First-principles data

HSE06 hybrid DFT gives monoclinic Sc2AlN3 (space group C2/m) (sheared by +2.25% between the [010] and [100] axes) a calculated Eg of 1.4 eV.
GGA-PBEsol predicts that tetragonal ZrNiCuSi2 (space group I-4m2) has a mean density of states in a window of roughly ±0.2 eV centred on EF of 0.280 states/eV per atom.